DFT results

Compound & Symmetry & Functional & Result \\
\hline
LiAcPuO6 & P312 & r2SCAN & EFG V$_{zz}$ (O) 5.04 ×10²¹ V/m²; EFG asymmetry (O) 0.36; magnitude of the O quadrupole coupling constant 3.12 MHz; maximum oxygen nuclear quadrupole resonance (NQR) frequency 0.913 MHz \\
MnAc$_{2}$N$_{4}$ & No. 11 & r2SCAN & EFG V$_{zz}$ (Mn) 1.89 ×10²¹ V/m²; EFG asymmetry (Mn) 0.27; magnitude of the Mn quadrupole coupling constant 15.1 MHz; maximum manganese nuclear quadrupole resonance (NQR) frequency 4.45 MHz \\
GaAu$_{3}$Cu$_{3}$ & No. 176 & r2SCAN & EFG V$_{zz}$ (Cu) -1.93 ×10²¹ V/m²; EFG asymmetry (Cu) 0.26; magnitude of the Cu quadrupole coupling constant 10.3 MHz; maximum copper nuclear quadrupole resonance (NQR) frequency 5.19 MHz; EFG V$_{zz}$ (Ga) 1.00 ×10²¹ V/m²; EFG asymmetry (Ga) 0.00 \\
Pu$_{3}$PbTl$_{4}$O$_{12}$ & No. 229 & r2SCAN+U & EFG V$_{zz}$ (Tl) 7.59 ×10²¹ V/m²; EFG asymmetry (Tl) 0.20; EFG V$_{zz}$ (Pb) 1.15 ×10²¹ V/m²; EFG asymmetry (Pb) 0.49 \\